Simulation summary

When an In atom (bonded to 5 O; to 6 O without the defect; 2.73 Å from the defect) at an O vacancy holding one H (charge +1; as H on metal; the missing O was bonded to 2 In and 1 Ga; nearest metals Ga at 2.0 Å, In at 2.1 Å, In at 2.7 Å, Ga at 3.0 Å and Zn at 3.3 Å) in amorphous InGaZnO4 with a low mass density of 5.53 g cm⁻³ is calculated with LAK on r2SCAN geometries (remark: such values missed their lab check, which had only other elements; a learned potential made the glass), the ¹¹⁵In NQCC (C_Q) is 229 MHz.
When the etch step *HfF5 + *O + HF(g) + H2O(g) → *HfF5-F + *O-H + H2O(g) (HF splitting its H-F bond over HfF5 and O, with H2O as the proton's relay) on amorphous HfO2 surface with an F coverage of 6.7 nm⁻² (at a site where one Hf atom starts bonded to F at 1.89, F at 2.06, F at 2.09, F at 2.15, F at 2.16, O at 1.96 Å, 1.19 nm² cell) is calculated with HSE06-D3(BJ)//r2SCAN+rVV10 (remark: not checked against measurements; a better way to the gas may need less; one patch of a glass that a learned potential made; one site of one small amorphous model; the surface is metastable, as it has a lower form), the energy of the desorbed gaseous product relative to its adsorbed state is 0.99 eV.
We ran PBEsol ΔSCF on r2SCAN+rVV10 geometries on an O atom (in C2H7OSi; bonded to H and Si; accepting an H bond from O, donating an H bond to O) of the adsorbed product of the step O-SiMe2(NMe2)* + H2O → O-SiMe2(OH)* + HNMe2 (earlier: SiMe2(NMe2)2 binds at O-H and loses NMe2 as HNMe2) on α-cristobalite SiO2(101) with 4.9 single silanols per nm² (coverage 0.61 per nm²) (remark: its lab check passed, but had no case like this; the product may have lower forms) and found that its O 1s XPS peak position on a binding-energy scale zeroed at the adsorbate-free surface's vacuum level and calibrated with one measured line is 538.04 eV and its O 1s core-level shift with respect to the substrate line is 0.10 eV.
We ran optB88-vdW//rev-vdW-DF2 on the CHCHCHCH(CH)O adsorbate on Mo(111) (remark: the same calculation in rev-vdW-DF2 missed its lab check) and found that its reaction energy to form it from the gases CH4, H2O and H2 is 3.65 eV.
We ran r2SCAN on Rh on Ru's site at the I2 stacking fault on (0001) in elemental ruthenium (Ru) [P63/mmc] and found that its Q_Bader(Rh), site nearest the fault plane is -0.23 e, its nearest-neighbour distance of Rh at the site closest to the fault plane is 2.655 Å, its Q_Bader(Rh), far from the fault is -0.22 e, its nearest-neighbor distance of Rh far from the fault is 2.651 Å and its relaxation volume far from the fault is 0.2 Å3.